B3LYP-D4/C-PCM gives the first transition state in the aqueous cleavage of the Sb-O bond of Sb(OH)2-OSb(OH)2 (a cluster model of the native oxide of a III-V compound of Sb) by H3PO4 (3 further explicit waters, etchant at 1 mol/L, associative path; at this point: Sb-O forms and H transfer) a Sb–O(leaving group) distance of 2.069 Å, an unsigned wavenumber of the imaginary mode of 549 cm⁻¹, a r(Sb–O, forming) of 2.644 Å and a ∠(forming bond, bond to LG) of 84 deg.

rev-vdW-DF2//r2SCAN+rVV10 gives adsorbed CO2 on amorphous InGaZnO4 at an OH coverage of 6.9 groups per nm² (0.86 intact molecules per nm²) (remark: not checked against measurements; one small patch, and a learned potential made the glass; the surface is metastable, as it has a lower form; at best metastable, as a reacted form is lower in r2SCAN+rVV10; a bond of the surface opens) an adsorption energy (negative if bound) of -0.63 eV.